[MACE-MPA-0 (machine-learned potential)] BaSrZrSnO6 (F-43m), +0.8% biaxial strain in the (001) plane: volume = 15 Å³/atom
[PET-MAD-S 1.6 (machine-learned potential)] MoSi₂C₃ (P3m1, No. 156): elastic constant C44 = 91.56 GPa, Poisson's ratio (Hill average) = 0.261, longitudinal speed of sound in a polycrystal = 8.914 km/s, transverse speed of sound in a polycrystal = 5.073 km/s, elastic Debye temperature = 751.8 K
[r²SCAN+D3(BJ)-ATM] In₂GeSiO₇ (Cm, No. 8): mean electron mass = 0.32 m_e
[DFT (LDA)] MgZnO₂ (P3m1, No. 156): energy of formation = -2.2 eV/atom
[DFT-PBEsol] LaScNiO₄ (I4mm, No. 107), under an applied pressure of 4 GPa: lattice constant a = 3.646 Å, lattice constant c = 11.95 Å, density = 6.407 g/cm³, mean distance to the nearest neighbour = 1.968 Å, shortest distance from Sc to its first shell of neighbours = 2.025 Å, longest distance from Sc to its first shell of neighbours = 2.025 Å
[PBE+D3(BJ)] Ta2NbTe6 (Cm): lattice constant a = 14.48 Å, lattice constant b = 3.598 Å, lattice constant c = 9.211 Å, density = 8.972 g/cm³, mean distance to the nearest neighbour = 2.739 Å, β of the conventional cell = 109.7 °
[PET-OMAD-S (machine-learned potential)] LaSiGeTaO8 (I-4m2), +1.5% biaxial strain in the (100) plane: energy relative to the unstrained cell = 6.935 meV/atom, mean in-plane stress, positive in tension = 5.776 GPa
[DFT-r2SCAN] HfTiN2 (Pmmn), -3% biaxial strain in the (001) plane: density of states within about 0.2 eV of the Fermi level = 0.339 states/eV per atom, energy relative to the unstrained cell = 36.19 meV/atom, mean in-plane stress, positive in tension = -18.80 GPa
[PBE0] Ce₂SnSiO₈ (I4̄m2, No. 119): calculated smallest direct gap = 3.698 eV
[PET-MAD-S 1.6 (machine-learned potential)] GeSi₃O₈ (C2/m, No. 12), +2% axial strain in the [001] direction: energy relative to the unstrained cell = 3.085 meV/atom, uniaxial stress, positive in tension = 5.848 GPa
[GLLB-SC] PbMgSe₂ (P3m1, No. 156): calculated band gap = 2.1 eV
[DFT-PBEsol] cubic perovskite CsHgF3 (Pm-3m), +2% biaxial strain in the (001) plane: calculated smallest direct gap = 2.239 eV